1. Cs2KGaCl6 (F-43m): PET-OMat-S (machine-learned potential) (remark: doubtful: the cell and its end members may not have kept one structure) Cs3GaCl6–K3GaCl6 mixing energy (Fm-3m endmembers as reference) 31.79 meV per atom
2. trigonal TaWN2 (P3m1), (11-20)-oriented surface, 7.6 Å film: PET-OMAD-S (machine-learned potential) specific surface energy 1.49 J/m²
3. tetragonal Ti4CN3 (P4/mmm), (110)-oriented surface, 6.3 Å film: DFT-r2SCAN (remark: doubtful: it includes the strain energy of another functional's geometry) specific surface energy 1.47 J/m²
4. monoclinic WMoSi4 (C2/m), neutral vacancy on the Mo sublattice (V_Mo), 36-atom cell: DFT-PBEsol electronic density of states near the Fermi level (within about 0.4 eV) 0.136 states/eV per atom
5. α-NaFeO2 (R-3m), (11-20) surface, 9.2 Å film: DFT-PBE (remark: not the ground state) specific surface energy 0.55 J/m²
6. alpha-MoTe2, two-dimensional crystal, 1 layer: DFT-r2SCAN electron effective mass m* 0.56 m0
7. trigonal RuCoNi (P3m1), (11-20)-oriented surface, 5.2 Å film: DFT-PBEsol electronic density of states near the Fermi level (within about 0.2 eV) 1.730 states/eV per atom, electron spin polarization in an energy window around E_F -22.27 %, largest atomic spin magnetic moment 1.792 μB
8. L11 PtCo, (11-20)-oriented surface, 4.1 Å film: DFT-PBE computed bandgap energy 0.00 eV [experimental value: bulk PtCo (P4/mmm): band gap 0 eV (metallic, no gap)]
9. HfZr2Se6, S substitutional on Se (S_Se) in a sheet, 1 in 24: DFT-HSE06 ionization energy 6.03 eV
10. chalcopyrite AgGaSe2, (110)-oriented surface, 6.3 Å film: DFT-PBE ionization energy 5.71 eV
11. rhombohedral GaAl3P3As (R3m), (11-20)-oriented surface, 3.9 Å film: DFT-PBEsol (remark: doubtful: it includes the strain energy of another functional's geometry) specific surface energy 0.75 J/m²
12. tetragonal LaMg4Si3 (P4/mmm), Ge substitutional on Si (Ge_Si) (8-fold site), 1 in 12: DFT-PBEsol lattice parameter a 4.415 Å, length of lattice vector c 8.637 Å, average distance from the impurity site to the 8 nearest atoms 2.727 Å, per-atom volume change ΔV/V_0 0.208 %